rev-vdW-DF2 gives a neutral missing Fe atom in iron selenide [P4/nmm, tetragonal] ((001)-oriented, in-plane biaxial strain of -1.5%, supercell size 32 atoms) (remark: doubtful: the cells may be in different spin or electronic states, so their differences needn't come from the stated change) a density of states within about 0.4 eV of the Fermi energy of 0.826 states/eV per atom, a spin polarisation near the Fermi level of -3.94 %, a net spin magnetic moment per cell of 0.704 μ_B and a maximum local spin moment of 0.468 μ_B. r2SCAN meta-GGA predicts that the ordered Ta₀.₅Nb₀.₅Ru (110) surface [P4/mmm, tetragonal] (slab thickness = 8.6 Å) has a density of states within about 0.2 eV of the Fermi energy of 0.879 states/eV per atom. r²SCAN+rVV10 gives Co3Ge2 [P-6m2] a density of states within about 0.2 eV of the Fermi energy of 0.871 states/eV per atom, a spin polarisation near the Fermi level of -55.00 % and a maximum local spin moment of 1.396 μ_B. PW91 predicts that Bi₄O₄TeSe [Cmmm, orthorhombic] (remark: doubtful: it includes the strain energy of another functional's geometry) has a formation energy referenced to the I4/mmm phases of Bi₂O₂Se and Bi₂O₂Te of 9.546 meV/atom.